Calculated properties

Formula & System & Functional & Remark & Result \\
\hline
aqueous-phase Si–N bond breaking by H$_3$PO$_4$ in silicon nitride modeled by the Si(NH$_2$)$_3$-NH$_2$ cluster & with 4 extra explicit water molecules and 1 M etchant, via an associative route & ωB97M-V/SMD//B3LYP-D4 & this method missed its lab check & electronic energy change from the isolated reactants to intermediate 3 (adduct) -160.9 kJ mol⁻¹; electronic energy of the fourth transition state relative to the separated reactants (Si-O forms) -123.7 kJ/mol; electronic energy ΔE of the fourth reaction intermediate (adduct) referenced to infinitely separated reactants -193.1 kJ mol⁻¹; fifth transition-state electronic energy relative to separated reactants (H-transfer step) -164.2 kJ mol⁻¹; electronic energy of the fifth intermediate (adduct) relative to the separated reactants -223.6 kJ mol⁻¹; relative electronic energy of TS6 (Si-N breaking) vs. separated reactants -161.2 kJ mol⁻¹ \\
the aqueous cleavage of the Si-N bond of SiF3-NHSi(CH3)3 (a cluster model of SiCN) by OH⁻ & 3 further explicit waters, etchant at 1 mol/L, associative path & ωB97M-V/SMD//B3LYP-D4 & this method missed its lab check & electronic energy change from the isolated reactants to intermediate 3 (adduct) -113.1 kJ mol⁻¹; TS4 electronic energy relative to infinitely separated reactants (Si-N bond scission) -103.4 kJ mol⁻¹; electronic energy ΔE of the product complex referenced to the free reactants -171.2 kJ mol⁻¹ \\